Calculated properties

Task: estimate the r2SCAN-D4/SMD//B3LYP-D4 with no outer waters result for the aqueous equilibrium [Sn(H2O)5]²⁺ + I⁻ ⇌ [SnI(H2O)5]⁺ (remark: the same calculation in ωB97M-V/SMD missed its lab check; the method's mean absolute error on like measurements is 10.1 log units; a structure keeps a stray imaginary mode).
Answer: log10 of the binding constant at 25 °C 4.5

Q: What does ωB97M-V/SMD//B3LYP-D4 with 12 explicit outer waters give for [Mn(H₂O)₆]³⁺(aq) + C₂H₆O₇P₂²⁻(aq) ⇌ [Mn(C₂H₆O₇P₂)(H₂O)₄]⁺(aq) + 2 H₂O (ligand, in any protonation state: 1-hydroxyethane-1,1-diphosphonate) (remark: this method missed its lab check; the method's mean absolute error on like measurements is 2.5 log units)?
A: The log10 of the binding constant at 25 °C is 10.6 and the standard Gibbs energy of reaction at 25 °C is -60.6 kJ/mol.

Q: What does ωB97M-V/SMD//B3LYP-D4 with no outer waters give for the formation of [Pt(C₃H₂O₄)₂]²⁻ from [Pt(C₃H₂O₄)(H₂O)₂] and C₃H₂O₄²⁻ with release of 2 H₂O in aqueous solution (ligand, in any protonation state: malonate) (remark: this method missed its lab check; the method's mean absolute error on like measurements is 9.3 log units; a structure keeps a stray imaginary mode)?
A: The log10 of the binding constant at 25 °C is 17.4 and the standard Gibbs energy of reaction at 25 °C is -99.6 kJ/mol.

Task: estimate the LC-ωPBE-D3(BJ)/SMD//B3LYP-D4 with no outer waters result for [Cu(H₂O)₆]²⁺(aq) + C₇H₆N₂(aq) ⇌ [Cu(C₇H₆N₂)(H₂O)₅]²⁺(aq) + H₂O (ligand, in any protonation state: benzimidazole) (remark: the same calculation in ωB97M-V/SMD missed its lab check; the method's mean absolute error on like measurements is 10.4 log units).
Answer: log10 of the binding constant at 25 °C 6.7